Computed values

Al3GaO4 (C2) by DFT-LDA (remark: doubtful: it includes the strain energy of another functional's geometry) => mixing energy relative to GaO and AlO in the Immm structure -27.56 meV atom⁻¹